Calculated properties

crystal	system	functional	remark	result
H-MoTe2 (one layer) on a polar CuBiP2S6 monolayer substrate	√3×√3 on 1×1 cells, rotated by 30°, the polar layer strained to fit, the polar layer's dipole away from H-MoTe2, which lies on its side without the Cu	optB86b-vdW	not checked against measurements	valence band offset (H-MoTe2's edge minus the polar layer's) 1.138 eV; valence band edge of H-MoTe2 relative to the vacuum below the polar layer -4.806 eV; conduction band offset (H-MoTe2's edge minus the polar layer's) 0.252 eV; conduction band edge of H-MoTe2 relative to the vacuum below the polar layer -3.651 eV
2D heterojunction of monolayer ZrS2 and polar α-In2Se3-structured monolayer Al2Se3	1×1 overlayer on a 1×1 polar substrate strained to fit, tetrahedral side up, substrate P↑ (toward ZrS2)	rev-vdW-DF2	not checked against measurements; rough, as the gap is nearly or fully closed	valence band maximum of ZrS2 relative to that of the polar layer -1.139 eV; top of the ZrS2 valence band referred to the vacuum level under the polar layer -7.495 eV; conduction band offset ΔEc (ZrS2 minus polar layer) -1.576 eV; conduction-band minimum (CBM) energy of ZrS2, with the vacuum level below the polar layer set to zero -6.396 eV